First-principles data

We ran r2SCAN+rVV10 on perovskite BaTiO3 with 4 K for Ba and 4 Nb for Ti in 8 formula units (one quasi-random cell, stress-free, space group Cc) (remark: not checked against measurements) and found that its effective coordination number of K is 11.9, its largest displacement of K from its ideal site is 0.11 Å, its mean bond length of Ti is 1.938 Å, its shortest bond of Ti is 1.789 Å, its effective coordination number of Ti is 4.8 and its largest displacement of Ti from its ideal site is 0.22 Å.